At the r2SCAN+U level, Fe4CaO6 (space group #63) shows a bulk modulus B of 169 GPa.
According to r2SCAN meta-GGA, Cs4HBr2F (space group #10) has a r²SCAN energy gap without spin-orbit interaction of 3.64 eV.